Within DFT (r2SCAN), Pb2Zn2S3Se (P3m1) is found to have a hole mass (harmonic mean over directions) of 0.739 m_e.

Within DFT (LDA), CaO6SrTiZr (P-42c, no. 112) (uniaxial strain ε = +2% along [001]) is found to have a hole mass (harmonic mean over directions) of 1.017 m_e, an energy relative to the unstrained cell of 4.715 meV/atom and a uniaxial stress, positive in tension of 6.070 GPa.

InPS4 (I-4) was studied in RPBE, where its hole mass (harmonic mean over directions) equals 0.975 m_e.

AlGa2InO8Zn2 (Pm, no. 6) (uniaxial strain ε = -0.5% along [100]) was studied in DFT-PBEsol (remark: doubtful), where its hole mass (harmonic mean over directions) equals 1.149 m_e.

Within DFT-PBEsol, F6Li2NbV (R3, no. 146) (remark: doubtful) is found to have a hole mass (harmonic mean over directions) of 2.761 m_e.

MgZn5O6 (Cm) (+2.4% uniaxial strain along [100]) was studied in DFT-PBE, where its hole mass (harmonic mean over directions) equals 0.578 m_e, its energy relative to the unstrained cell equals 2.322 meV/atom and its uniaxial stress, positive in tension equals 2.877 GPa.

As2S3 (P-1) (-2.25% uniaxial strain along [100]) was studied in DFT (LDA), where its hole mass (harmonic mean over directions) equals 1.342 m_e.

CsF6ScTl2 (I4/m, no. 87) was studied in LAK (remark: doubtful), where its hole mass (harmonic mean over directions) equals 1.520 m_e.

cubic F6Rb2Si (uniaxial strain ε = -0.5% along [001]) was studied in DFT-PBE (remark: doubtful), where its hole mass (harmonic mean over directions) equals 8.117 m_e.

HfTiZr2O8 (I-42m) (+1.5% uniaxial strain along [001], other dimensions held) was studied in DFT (r2SCAN), where its hole mass (harmonic mean over directions) equals 1.687 m_e, its energy relative to the unstrained cell equals 2.160 meV/atom and its uniaxial stress, positive in tension equals 4.629 GPa.

CdMgSn2O6 (R3) was studied in DFT-PBE, where its hole mass (harmonic mean over directions) equals 2.360 m_e.

wurtzite MgTe (P6_3mc, no. 186) (+3% [1-100] uniaxial strain, lateral dimensions fixed) was studied in DFT (LDA), where its hole mass (harmonic mean over directions) equals 0.422 m_e and its uniaxial stress, positive in tension equals 1.622 GPa.